Zr3Nb3N4O6 (Amm2, #38) by r2SCAN meta-GGA -> unit cell dimension a 10.52 angstrom, b lattice parameter 4.018 angstrom, c 10.31 angstrom, ρ_calc 5.366 g/cm3, average nearest-neighbour interatomic distance 2.054 angstrom
Rh6PdCu (C2/m), C2/m order with 50% unlike pairs by r2SCAN meta-GGA -> unit cell dimension a 8.472 angstrom, b lattice parameter 3.796 angstrom, c 7.576 angstrom, ρ_calc 11.99 g/cm3, average nearest-neighbour interatomic distance 2.644 angstrom
silver gold oxide (Ag3AuO6) (P1, #1) by DFT (PBEsol) -> unit cell dimension a 3.745 angstrom, b lattice parameter 5.519 angstrom, c 6.673 angstrom, ρ_calc 8.152 g/cm3, average nearest-neighbour interatomic distance 1.974 angstrom
BaCa2Sn intermetallic (Cmcm, #63) by r2SCAN meta-GGA -> unit cell dimension a 5.169 angstrom, b lattice parameter 13.58 angstrom, c 9.122 angstrom, ρ_calc 3.487 g/cm3, average nearest-neighbour interatomic distance 3.384 angstrom, shortest center-to-vertex distance in the Ca coordination polyhedron 3.253 angstrom